Q: What does DFT-PBE give for HfO2 in P42/nmc?
A: The minimum optical phonon frequency ω_min at the Γ point (imaginary modes negative) is 51.86 1/cm.

Q: What does LAK give for KMnP in P4/nmm (remark: not the ground state)?
A: The net magnetization is 1.0 μB/atom.

Task: estimate the PET-OMat-S (machine-learned potential) result for GaAlAsSb in R3m.
Answer: elastic tensor component C44 28.25 GPa

Task: estimate the SevenNet-0 (machine-learned potential) result for ordered Ga0.5Al0.5P in P-4m2 (+3% uniaxial strain along [100]).
Answer: average volume per atom 21 Å³ per atom

Q: What does DFT-PBE give for NaLiNb2O6 in R3?
A: The average electron effective mass is 1.19 mₑ.

Q: What does DFT-PBEsol give for Ti2RuFeO6 in R3 (-1.5% uniaxial strain along [11-20])?
A: The elastic strain energy is 0.690 meV per atom and the uniaxial tensile stress (negative in compression) is -1.583 GPa.

Task: estimate the DFT-PBE result for ordered InP0.5Sb0.5 in P3m1 (+1.5% uniaxial strain along [0001]).
Answer: average volume per atom 32 Å³ per atom

Q: What does DFT-PBEsol give for Sr2HfNbO6 in P4/mmm?
A: The enthalpy of formation is -3.2 eV/atom.

Task: estimate the DFT (LDA) result for PbSi5C3Ge3 in P3m1 (at 16 GPa) (remark: doubtful).
Answer: density of electronic states g(E) within roughly 0.4 eV on either side of the Fermi level 0.258 states/eV per atom

Q: What does DFT-PBE give for Ta5NbC6 in P-6 (at 1.5 GPa)?
A: The density of electronic states g(E) within roughly 0.4 eV on either side of the Fermi level is 0.507 states/eV per atom.

Task: estimate the Tersoff (force field) result for ordered Ge0.1Si0.9 in R3m (+1.5% biaxial strain in the (0001) plane).
Answer: elastic strain energy 5.880 meV per atom and mean in-plane stress σ∥ (positive = tensile) 3.041 GPa

Task: estimate the DFT-PBEsol result for Si2GeC in Cm (+2% uniaxial strain along [010]).
Answer: a-axis lattice constant 12.49 Å, b 3.520 Å, c-axis length 6.076 Å, mass per unit volume 3.857 g/cm³, mean nearest-neighbour distance 2.040 Å and minimum distance from C to its nearest neighbors 1.896 Å